Simulation summary

Al4As2O9 (space group Pbam) was studied in r²SCAN, where its mean phonon frequency (Al) equals 450 cm-1, its mean phonon frequency (As) equals 243 cm-1 and its mean phonon frequency (O) equals 501 cm-1. Within r²SCAN+rVV10, tetragonal C8H8Br2CoN4 (space group I4122) is found to have a mean phonon frequency (Co) of 179 cm-1, a mean phonon frequency (C) of 861 cm-1, a mean phonon frequency (N) of 725 cm-1, a mean phonon frequency (H) of 1680 cm-1 and a mean phonon frequency (Br) of 95 cm-1. Within r²SCAN+U, tetragonal MgMnInO4 (space group P4122) is found to have a mean phonon frequency (Mg) of 322 cm-1, a mean phonon frequency (Mn) of 279 cm-1, a mean phonon frequency (In) of 177 cm-1 and a mean phonon frequency (O) of 430 cm-1. Within r²SCAN, cubic CaAu5 (space group F-43m) is found to have a mean phonon frequency (Ca) of 143 cm-1 and a mean phonon frequency (Au) of 79 cm-1.